{"formula": "monoclinic Nb5Al", "sg": "C2/m", "case": "Cd_Al, 1 in 4", "xc": "r2SCAN", "substitution energy [eV]": 1.24}